Calculated properties

Formula, Symmetry, Case, experimental value, Functional, Remark, Result
BeZn2S3, #156, "neutral beryllium self-interstitial, 24-atom cell", -, HSE06@PBE, -, calculated largest eigenvalue gap in the neighborhood of the Fermi level 1.956 eV; calculated HOMO-LUMO energy gap ΔEHL 1.956 eV
CsRb3, Fm-3m, "(110) surface, 16.0 Å film", -, revPBE, -, calculated band gap Eg 0.0 eV
Cd4HgS5, R3m, -, -, LDA, doubtful: the gap is so narrow that the bands may be inverted, conduction-band effective mass 0.04 m₀
cadmium(II) iodide, -, 2D sheet, -, r2SCAN+D3(BJ), -, electron affinity (EA) 3.8 eV
LiCrS2, #12, "nickel atom occupying a chromium lattice site, 1 in 8", -, GGA-PBEsol, -, unit-cell edge length a 5.838 Å; b 3.442 Å; c-axis length 5.913 Å; average distance from the dopant site to its 6 nearest neighbors 2.326 Å; per-atom volume change ΔV/V0 -0.443 %
B2 ruthenium monoaluminide, #221, "mercury atom occupying an aluminum lattice site, 1 in 16", -, LDA, -, unit-cell edge length a 2.975 Å; average distance from the dopant site to its 8 nearest neighbors 2.625 Å; per-atom volume change ΔV/V0 1.727 %
PtNiSi2, #31, -, -, GGA-PBE, -, enthalpy of formation -0.6 eV/atom
Sn2PtS2Se4, #8, -, -, PBE+D3(BJ), -, unit-cell edge length a 13.02 Å; b 3.757 Å; c-axis length 8.586 Å; density 6.552 g/cm³; average distance from each atom to its closest neighbor 2.551 Å; cell angle beta (conventional cell) 101.3 degrees
Ta2NbC3, #139, "nitrogen atom occupying a carbon lattice site (next to 4 Nb and 2 Ta), 1 in 15", -, GGA-PBE, -, energy of substitution -0.8 eV
Cd3Zn3S4Se2, P3m1, "Bi substituting for Cd (site 2 of 3), 1 in 9", -, PBE0, -, calculated largest eigenvalue gap in the neighborhood of the Fermi level 2.146 eV; calculated HOMO-LUMO energy gap ΔEHL 0.698 eV; total magnetic moment per cell 0.981 μ_B; max. atomic spin moment ms 0.197 μ_B
GaAl4As5, #82, "(100) surface plane, 4.5 Å film", -, GGA-PBEsol, -, E_surf 1.3 J m⁻²
Si6C5Ge, #157, "tin atom occupying a silicon lattice site (site 3 of 3), 1 in 18", -, r²SCAN, -, calculated largest eigenvalue gap in the neighborhood of the Fermi level 1.756 eV; calculated HOMO-LUMO energy gap ΔEHL 1.756 eV
CoNi3Si8, #65, "arsenic atom occupying a silicon lattice site (next to 2 Co, 2 Ni and 6 Si), 12.5% As", -, AM05, -, mean density of states in a window of roughly ±0.4 eV centred on EF 0.288 states/eV per atom
molybdenum(IV) selenide, -, 2D sheet, -, PBE0@PBE, -, electron affinity (EA) 3.0 eV
InAlO3, #160, "(11-20) surface plane, 9.7 Å film", -, WC, -, ionization energy 5.7 eV
ZrTiGe2Si2, #5, -, -, LDA, doubtful: it includes the strain energy of another functional's geometry, enthalpy of formation -0.6 eV/atom
TiZrN2, #123, "(110) surface plane, 11.0 Å film", -, r2SCAN+SOC, -, mean density of states in a window of roughly ±0.2 eV centred on EF 0.433 states/eV per atom
Cu2GaAlO4, #12, "neutral hydrogen in an interstitial position, under +2.4% of biaxial strain in the (10-10) plane, 32-atom cell, from the pure elements", -, LDA, doubtful: it includes the strain energy of another functional's geometry, E_f 0.3 eV
Al3P2As, #31, "(100) surface plane, 9.9 Å film", -, GGA-PBE, -, average distance from each atom to its closest neighbor 2.374 Å; film thickness (nucleus to nucleus) 8.529 Å; minimum atomic pair distance r_min 2.331 Å
B2 ScAg, #221, "(110) surface plane, 4.9 Å film", -, r2SCAN+rVV10, -, calculated band gap Eg 0.0 eV
TiGeSi2O8, #5, -, -, GGA-PBEsol, -, G_Hill 22.94 GPa; Hill-averaged Young's modulus 36.66 GPa; maximum zone-centre vibrational frequency of the computational cell 1103 cm-1; VRH Poisson's ratio -0.201; vL (polycrystal) 3.925 km/s; vt (polycrystal) 2.999 km/s
hafnium titanate, #88, -, "HfTiO4 (orthorhombic, Pbcn): refractive index = 2.08 (film, at 550 nm, as deposited, XPS Hf:Ti 0.48:0.52)", GGA-PBE, -, mean high-frequency relative permittivity 5.765; isotropically averaged refractive index n(λ → ∞) 2.401; Δn (ne − no) -0.205
WReS3Te, P21/m, "sheet, 3 layers", -, r2SCAN+rVV10, -, calculated band gap Eg 0.0 eV
In3AlGa2Se6, #8, -, -, r2SCAN+rVV10, doubtful: it relaxed to a cell whose proportions differ from the given one's by over 8%, hole effective mass mh* harmonically averaged over directions 0.315 m₀
RhAl3, #123, "(110) surface plane, 10.1 Å film", -, MACE-MPA-0 (machine-learned potential), -, E_surf 1.3 J m⁻²
carbon, #227, "(111) surface plane, 22.7 Å film, hydrogen-capped", "bulk C (diamond, Fd-3m): smallest direct gap = 7.12 eV (single crystal, 133 K, reflectance)", PBE0@PBE, -, calculated lowest direct band-gap energy E_dir 3.825 eV
CdHgSeTe, P3m1, "(11-20) surface, 6.8 Å film", -, PBEsol+D3(BJ), -, calculated lowest direct band-gap energy E_dir 1.540 eV
Fe6AlAsN2, I-42m, "(100) surface, 10.4 Å film", -, GGA-PBE, -, average distance from each atom to its closest neighbor 1.966 Å; film thickness (nucleus to nucleus) 9.450 Å; minimum atomic pair distance r_min 1.778 Å
Li2ZnSiGeO6, #3, -, -, GGA-PBE, -, hole effective mass mh* harmonically averaged over directions 3.008 m₀; alloy formation enthalpy from the P2 parent compounds Li2ZnGe2O6 and Li2ZnSi2O6 6.202 meV atom⁻¹
Fe2PtPd, I4/mmm, "(100) surface, 7.6 Å film", -, PET-OMat-S (machine-learned potential), -, E_surf 2.0 J m⁻²
TiSiN2O, #9, "(010) surface plane, 8.7 Å film", -, r²SCAN, -, ionization energy 5.3 eV
Fe5PtNi4, Pmmm, "Co substituting for Ni (next to 8 Fe, 3 Ni and 1 Pt), 12.5% Co", -, GGA-PBEsol, -, mean density of states in a window of roughly ±0.4 eV centred on EF 0.810 states/eV per atom; spin polarization P close to the Fermi level -50.05 %; total magnetic moment per cell 34.01 μ_B; max. atomic spin moment ms 2.806 μ_B